hybrid DFT (HSE06) predicts that a pair made of substitutional Zn and Ni at an interstitial site in Si (charge 0, spin 1, about C3v symmetry, nucleus: Ni with 1 Zn at 2.30 Å and 6 Si at 2.48 to 2.59 Å, part of the defect and with the most spin) (remark: transition-metal guests' couplings missed their lab check; the ground state is unsure; much of the isotropic part may be the PAW potential's error; the orbital term is left out, and may be large) has a principal ⁶¹Ni hyperfine value (smallest in size) of 22.6 MHz, a principal ⁶¹Ni hyperfine value (middle in size) of 52.2 MHz, a principal ⁶¹Ni hyperfine value (largest in size) of 52.2 MHz and a core-polarization part of the isotropic ⁶¹Ni hyperfine coupling of 39.7 MHz.
hybrid DFT (HSE06) predicts that interstitial Ni in alpha-Al2O3 (R-3c) (charge +1, spin 1/2, about Ci symmetry, nucleus: Ni with 6 O at 2.01 to 2.13 Å and 2 Al at 2.18 Å, part of the defect and with the most spin) (remark: transition-metal guests' couplings missed their lab check; much of the isotropic part may be the PAW potential's error; the orbital term is left out, and may be large) has a principal ⁶¹Ni hyperfine value (smallest in size) of -3.44 MHz, a principal ⁶¹Ni hyperfine value (middle in size) of -18.2 MHz, a principal ⁶¹Ni hyperfine value (largest in size) of 265 MHz and a core-polarization part of the isotropic ⁶¹Ni hyperfine coupling of 82.7 MHz.